DFT results

When cubic FeCs3F6 in Fm-3m is calculated with r2SCAN+U, the NN Fe–F separation is 1.94 Å and the NN Cs–F separation is 2.79 Å.
We ran r2SCAN+rVV10 on monoclinic C10H28ClN5O11S in C2 and found that its NN H–N separation is 1.03 Å, its NN H–O separation is 1.04 Å, its NN C–H separation is 1.09 Å, its NN C–O separation is 1.22 Å, its NN O–N separation is 1.25 Å and its NN O–S separation is 1.48 Å.
We ran r2SCAN meta-GGA on monoclinic Ga3Ir2Mg2 in C2/m and found that its NN Ir–Ga separation is 2.46 Å and its NN Mg–Ir separation is 2.74 Å.
We ran r2SCAN meta-GGA on triclinic BaLa2TeO8 in P-1 and found that its NN O–O separation is 1.47 Å, its NN Te–O separation is 1.91 Å, its NN La–O separation is 2.37 Å and its NN Ba–O separation is 2.63 Å.
When rhombohedral TaY2NaO6 in R3 is calculated with r2SCAN meta-GGA, the NN Ta–O separation is 1.96 Å, the NN Y–O separation is 2.18 Å and the NN Na–O separation is 2.29 Å.
We ran r2SCAN meta-GGA on trigonal BaLiAsF6 in P312 and found that its NN Li–F separation is 2.04 Å, its NN As–F separation is 2.05 Å and its NN Ba–F separation is 2.62 Å.
We ran r2SCAN+rVV10 on RbK2BiI6 in R3 and found that its NN Bi–I separation is 3.08 Å, its NN K–I separation is 3.44 Å and its NN Rb–I separation is 3.52 Å.
When rhombohedral V2TlKBr8 in R-3 is calculated with r2SCAN+U+rVV10, the NN V–Br separation is 2.36 Å, the NN K–Br separation is 3.30 Å and the NN Tl–Br separation is 3.58 Å.
When tetragonal Rh4YB4 in P42/n is calculated with r2SCAN meta-GGA, the NN B–B separation is 1.83 Å, the NN Rh–B separation is 2.08 Å and the NN Y–B separation is 2.92 Å.
We ran r2SCAN meta-GGA on tetragonal ZnPd4Ba2As3 in P-4m2 and found that its NN Pd–As separation is 2.56 Å, its NN Pd–Zn separation is 2.56 Å and its NN Ba–Pd separation is 3.41 Å.
When LaMg2InGe in I4mm is calculated with r2SCAN meta-GGA, the NN In–Ge separation is 2.67 Å, the NN Mg–Ge separation is 2.77 Å and the NN La–Ge separation is 3.40 Å.
We ran r2SCAN meta-GGA on trigonal ZnRh2Ti3 in P-3m1 and found that its NN Ti–Rh separation is 2.57 Å and its NN Ti–Zn separation is 2.71 Å.
We ran r2SCAN meta-GGA on monoclinic Ga2Y3Si2 in C2/m and found that its NN Ga–Si separation is 2.43 Å, its NN Y–Si separation is 2.93 Å and its NN Y–Ga separation is 2.99 Å.
We ran r2SCAN+rVV10 on triclinic C16H14N4O3S in P-1 and found that its NN C–S separation is 1.74 Å.
When trigonal IrLu2Ba3O9 in P-3m1 is calculated with r2SCAN meta-GGA, the NN Ir–O separation is 1.94 Å, the NN Lu–O separation is 2.11 Å and the NN Ba–O separation is 2.90 Å.
We ran r2SCAN meta-GGA on tetragonal Sc5CN4 in I4/m and found that its NN Sc–N separation is 2.23 Å and its NN Sc–C separation is 2.25 Å.
When tetragonal Cu3PdCa2As4 in P-4m2 is calculated with r2SCAN meta-GGA, the NN Cu–As separation is 2.36 Å, the NN Pd–As separation is 2.53 Å and the NN Ca–As separation is 3.19 Å.
We ran r2SCAN meta-GGA on tetragonal InTiZr2 in P4/mmm and found that its NN Zr–In separation is 3.08 Å and its NN Zr–Ti separation is 3.08 Å.
When tetragonal CuSrAs2 in I4/mmm is calculated with r2SCAN meta-GGA, the NN Cu–As separation is 2.45 Å, the NN As–As separation is 2.78 Å and the NN Sr–As separation is 3.16 Å.
We ran r2SCAN meta-GGA on orthorhombic Ag2Mg5Sr in Immm and found that its NN Mg–Ag separation is 2.72 Å and its NN Sr–Ag separation is 3.39 Å.
When Cu2ZnF6 in Pnnm is calculated with r2SCAN+U, the NN Cu–F separation is 1.89 Å and the NN Zn–F separation is 2.00 Å.
We ran r2SCAN meta-GGA on tetragonal CuRh2W in I4/mmm and found that its NN Rh–Cu separation is 2.65 Å and its NN W–Rh separation is 2.65 Å.
We ran r2SCAN+U on orthorhombic URb2F6 in Immm and found that its NN U–F separation is 2.21 Å and its NN Rb–F separation is 2.80 Å.
We ran r2SCAN meta-GGA on monoclinic Al3GdCaO7 in P21 and found that its NN Al–O separation is 1.73 Å, its NN Gd–O separation is 2.32 Å and its NN Ca–O separation is 2.37 Å.
We ran r2SCAN meta-GGA on Sc6Ga2CO in Fm-3m and found that its NN Sc–C separation is 2.19 Å, its NN Sc–O separation is 2.21 Å and its NN Sc–Ga separation is 3.11 Å.
We ran r2SCAN meta-GGA on cubic MnHf2 in Fd-3m and found that its NN Hf–Mn separation is 2.67 Å.
When tetragonal Ga6Mg in P4/mmm is calculated with r2SCAN meta-GGA, the NN Ga–Ga separation is 2.72 Å and the NN Mg–Ga separation is 2.87 Å.
When monoclinic LiHAt in C2/m is calculated with r2SCAN+rVV10, the NN H–H separation is 0.74 Å and the NN Li–At separation is 2.85 Å.
We ran r2SCAN+rVV10 on monoclinic TiNp2Tl2S6 in C2/m and found that its NN Ti–S separation is 2.49 Å, its NN Np–S separation is 2.76 Å and its NN Tl–S separation is 3.13 Å.
When NaBeVO4 in I-4 is calculated with r2SCAN meta-GGA, the NN Be–O separation is 1.62 Å, the NN V–O separation is 1.71 Å and the NN Na–O separation is 2.37 Å.
We ran r2SCAN+rVV10 on orthorhombic CrCs3Se4 in Aem2 and found that its NN Cr–Se separation is 2.25 Å and its NN Cs–Se separation is 3.45 Å.
When rhombohedral Zn8AuMg3 in R3m is calculated with r2SCAN meta-GGA, the NN Zn–Zn separation is 2.54 Å, the NN Mg–Zn separation is 2.94 Å and the NN Au–Zn separation is 2.97 Å.